β-Ga2O3:Nb (C2/m) with [Nb] = 1.6×10²¹ cm⁻³ (4.17% of the Ga sites) (periodic array of neutral dopants, site beside 6 O, at the undoped r2SCAN lattice, site symmetry m, no spin-orbit coupling) was studied in HSE06 on r2SCAN geometries (remark: not checked against measurements; dopant states pin the Fermi level, so the carrier count is an estimate), where its mean energy of the second-lowest majority-spin Nb d level in the conduction band (above the valence band edge) equals 6.56 eV, its bottom of the second-lowest majority-spin Nb d level in the conduction band (above the valence band edge) equals 6.45 eV, its top of the second-lowest majority-spin Nb d level in the conduction band (above the valence band edge) equals 6.72 eV, its filling of the second-lowest majority-spin Nb d level in the conduction band equals 0.0 % and its share on Nb of the second-lowest majority-spin Nb d level in the conduction band equals 62 %.